Computed values

Within SevenNet-l3i5+D3(BJ) (machine-learned potential), LuTaO₄ (P4̄m2, tetragonal) is found to have a lowest optical phonon at the zone centre (negative if imaginary) of -138.4 cm⁻¹.